Calculated properties

formula & symmetry & case & method & work function [eV] \\
\hline
3R-NbS2 & R3m & sheet, 3 layers & PBE+D3(BJ) & 6.1 \\
tetragonal Ti$_4$CN & I$\bar{4}$m2 & (100) facet, 8.3 Å slab & LDA & 3.6 \\
tetragonal NiRuHf$_2$ & P4/mmm & (110) facet, 9.1 Å slab & PBE & 4.1 \\
monoclinic GaFeMnAs & P2$_1$ & (001) facet, 4.7 Å slab & PBEsol & 4.5 \\